BaCuO2 (Cmcm); r2SCAN; density of states within about 0.2 eV of the Fermi level: 0.167 states/eV per atom
NbZr<sub>4</sub>N<sub>5</sub> (No. 166); SCAN; density of states within about 0.2 eV of the Fermi level: 0.366 states/eV per atom
NiPtCoFe (No. 47), (001) in-plane biaxial strain of -0.8%; SCAN; density of states within about 0.2 eV of the Fermi level: 0.439 states/eV per atom; mean Fermi velocity: 4.948 10⁵ m/s; spin polarisation near the Fermi level: -28.07 %; largest spin moment on one atom: 3.201 μB
PdAu (R-3m), +2.4% uniaxial strain along [1-100], other dimensions held; PBE (remark: doubtful: the average over energy may be far from the value at the Fermi level itself, and can even change the other way); density of states within about 0.2 eV of the Fermi level: 0.674 states/eV per atom
TiMoSe2Te2, sheet, on the lattice of WMoSe2Te2; r2SCAN; density of states within about 0.2 eV of the Fermi level: 0.493 states/eV per atom
CuPt-ordered InGaSb2 (R3m); WC; density of states within about 0.2 eV of the Fermi level: 0.021 states/eV per atom
MoZr<sub>3</sub>N<sub>4</sub> (No. 65), -0.75% uniaxial strain parallel to [010]; PBEsol; density of states within about 0.2 eV of the Fermi level: 0.321 states/eV per atom; energy relative to the unstrained cell: 1.208 meV/atom; uniaxial stress, positive in tension: -4.563 GPa
NiCuIn3 (P3m1), -1.5% uniaxial strain along [1-100]; PBEsol; density of states within about 0.2 eV of the Fermi level: 0.230 states/eV per atom; energy relative to the unstrained cell: 1.395 meV/atom; uniaxial stress, positive in tension: -1.558 GPa
NbCoB (P-62m); PBE (remark: doubtful); density of states within about 0.2 eV of the Fermi level: 0.865 states/eV per atom; spin polarisation near the Fermi level: 11.93 %; largest spin moment on one atom: 0.253 μB
RhLi (No. 187), (0001) in-plane biaxial strain of -2%; PBEsol+SOC (remark: doubtful); density of states within about 0.2 eV of the Fermi level: 0.711 states/eV per atom
ZrCoLu<sub>2</sub>O<sub>6</sub> (No. 225); PBE (remark: doubtful); density of states within about 0.2 eV of the Fermi level: 0.315 states/eV per atom; spin polarisation near the Fermi level: 73.52 %; largest spin moment on one atom: 0.641 μB
Cd4SeS3 (P4/mmm); rev-vdW-DF2 (remark: doubtful); density of states within about 0.2 eV of the Fermi level: 0.080 states/eV per atom
Ag<sub>2</sub>HN (No. 160); PBEsol; density of states within about 0.2 eV of the Fermi level: 0.198 states/eV per atom; mean Fermi velocity: 2.051 10⁵ m/s
CrB (Cmcm), +2% uniaxial strain along [010], other dimensions held; r2SCAN; density of states within about 0.2 eV of the Fermi level: 0.622 states/eV per atom; mean Fermi velocity: 3.536 10⁵ m/s; energy relative to the unstrained cell: 6.388 meV/atom; uniaxial stress, positive in tension: 11.88 GPa
Sn<sub>7</sub>C (No. 156); LDA (remark: doubtful); density of states within about 0.2 eV of the Fermi level: 0.327 states/eV per atom
InC (Fm-3m); PBE; density of states within about 0.2 eV of the Fermi level: 0.534 states/eV per atom; mean Fermi velocity: 7.631 10⁵ m/s; shear modulus (Hill average): 57.31 GPa; Young's modulus (Hill average): 149.1 GPa; elastic constant C11: 208.8 GPa; elastic constant C12: 82.31 GPa
Ni3In2Sb2 (Cm), +3% biaxial strain in the (010) plane; optB86b-vdW; density of states within about 0.2 eV of the Fermi level: 0.450 states/eV per atom
Hg<sub>2</sub>PBr (No. 156); PBE; density of states within about 0.2 eV of the Fermi level: 0.277 states/eV per atom; mean Fermi velocity: 5.954 10⁵ m/s
AgNiAl<sub>2</sub> (No. 160); PBEsol; density of states within about 0.2 eV of the Fermi level: 0.455 states/eV per atom; mean Fermi velocity: 5.561 10⁵ m/s; Drude plasma energy (mean over directions): 6.127 eV; Drude plasma energy (in the basal plane): 5.943 eV; Drude plasma energy (along c): 6.479 eV; resistivity times mean free path, ρλ (mean over directions): 10.15 10⁻¹⁶ Ω m²
Cu<sub>2</sub>Mg (No. 227), (111) in-plane biaxial strain of -2.25%; PBE; density of states within about 0.2 eV of the Fermi level: 0.404 states/eV per atom
MnP-type FeAs (No. 62); LAK (remark: doubtful); density of states within about 0.2 eV of the Fermi level: 0.077 states/eV per atom
ReMoS<sub>4</sub> (No. 160), at a pressure of 6 GPa; optB88-vdW; density of states within about 0.2 eV of the Fermi level: 0.678 states/eV per atom
CuCd4As3 (P-6m2), at 6 GPa; LDA; density of states within about 0.2 eV of the Fermi level: 0.355 states/eV per atom
Zn<sub>2</sub>MgNi (No. 123), in the NiHgZn<sub>2</sub> lattice; LDA; density of states within about 0.2 eV of the Fermi level: 0.470 states/eV per atom